Computed values

## RhCu (Pmmn)
r²SCAN results
mean Bader charge (Rh): -0.18 e
mean Bader charge (Cu): 0.18 e

## TiCuSi2 (I4/mmm)
r²SCAN results
mean Bader charge (Ti): 1.31 e
mean Bader charge (Cu): -0.29 e
mean Bader charge (Si): -0.51 e

## Ta32N3 (P2/m)
r²SCAN results
mean Bader charge (Ta): 0.17 e
mean Bader charge (N): -1.86 e

## CaZn2Sb2 (P-3m1)
r2SCAN+rVV10 results
mean Bader charge (Ca): 1.42 e
mean Bader charge (Zn): 0.38 e
mean Bader charge (Sb): -1.09 e

## LiLuPtPb (F-43m)
r²SCAN results
mean Bader charge (Li): 0.85 e
mean Bader charge (Lu): 1.55 e
mean Bader charge (Pt): -1.87 e
mean Bader charge (Pb): -0.53 e

## La3PuO6 (R-3)
r2SCAN+U results
mean Bader charge (La): 2.10 e
mean Bader charge (Pu): 2.06 e
mean Bader charge (O): -1.39 e

## Pd5AuZn4 (P4/mmm)
r²SCAN results
mean Bader charge (Pd): -0.36 e
mean Bader charge (Au): -0.14 e
mean Bader charge (Zn): 0.49 e

## double perovskite Ca2ScNbO6
r²SCAN results
mean Bader charge (Ca): 1.60 e
mean Bader charge (Sc): 2.10 e
mean Bader charge (Nb): 2.86 e
mean Bader charge (O): -1.36 e

## Mg4Rh7P6 (Im-3m)
r²SCAN results
mean Bader charge (Mg): 1.67 e
mean Bader charge (Rh): -0.49 e
mean Bader charge (P): -0.54 e

## Ca2TiNbO6 (P21/m)
r2SCAN+U results
mean Bader charge (Ca): 1.60 e
mean Bader charge (Ti): 2.09 e
mean Bader charge (Nb): 2.81 e
mean Bader charge (O): -1.35 e

## YTiAu4 (P4/mmm)
r²SCAN results
mean Bader charge (Y): 1.78 e
mean Bader charge (Ti): 1.55 e
mean Bader charge (Au): -0.83 e

## Sr2PdSi3 (P6/mmm)
r²SCAN results
mean Bader charge (Sr): 1.39 e
mean Bader charge (Pd): -1.05 e
mean Bader charge (Si): -0.58 e

## Ti6PtBi2 (P-62m)
r²SCAN results
mean Bader charge (Ti): 1.06 e
mean Bader charge (Pt): -2.86 e
mean Bader charge (Bi): -1.75 e

## ZnWO3F2 (Cmcm)
r²SCAN results
mean Bader charge (Zn): 1.52 e
mean Bader charge (W): 3.20 e
mean Bader charge (O): -1.06 e
mean Bader charge (F): -0.77 e

## CaAl (Cmcm)
r²SCAN results
mean Bader charge (Ca): 1.25 e
mean Bader charge (Al): -1.25 e

## Ta4MoIr5 (P4/mmm)
r²SCAN results
mean Bader charge (Ta): 1.28 e
mean Bader charge (Mo): 0.90 e
mean Bader charge (Ir): -1.20 e

## CaFeSi (Cmme)
r2SCAN+rVV10 results
mean Bader charge (Ca): 1.32 e
mean Bader charge (Fe): -0.05 e
mean Bader charge (Si): -1.28 e

## CrP2O6 (C2/c)
r2SCAN+U results
mean Bader charge (Cr): 1.55 e
mean Bader charge (P): 3.89 e
mean Bader charge (O): -1.55 e

## FrLiCdS2 (I-4m2)
r2SCAN+rVV10 results
mean Bader charge (Fr): 0.82 e
mean Bader charge (Li): 0.88 e
mean Bader charge (Cd): 0.79 e
mean Bader charge (S): -1.25 e

## Fe3Se8 (R-3)
r²SCAN results
mean Bader charge (Fe): 0.98 e
mean Bader charge (Se): -0.37 e

## Ti7S12 (P-1)
r²SCAN results
mean Bader charge (Ti): 1.78 e
mean Bader charge (S): -1.04 e

## Hf2Ni3PdAl2 (P-4m2)
r²SCAN results
mean Bader charge (Hf): 1.60 e
mean Bader charge (Ni): -1.29 e
mean Bader charge (Pd): -1.78 e
mean Bader charge (Al): 1.23 e

## La3Al4Si2 (C2/m)
r²SCAN results
mean Bader charge (La): 1.35 e
mean Bader charge (Si): -2.36 e

## Bi2SnS4 (R-3m)
r2SCAN+rVV10 results
mean Bader charge (Bi): 1.30 e
mean Bader charge (Sn): 1.09 e
mean Bader charge (S): -0.92 e